DFT results

[HSE06] InAl5N6 [P3m1], neutral N vacancy (site 1 of 6), 48-atom cell: calculated energy gap between occupied and unoccupied states = 0.000 eV, largest single-site spin moment (m_max) = 0.059 Bohr magnetons
[GW (G0W0@r2SCAN)] MgSeO3 [Pnma], point defect P_O (site 2 of 2), substituted fraction x = 1/24: calculated energy gap between occupied and unoccupied states = 2.372 eV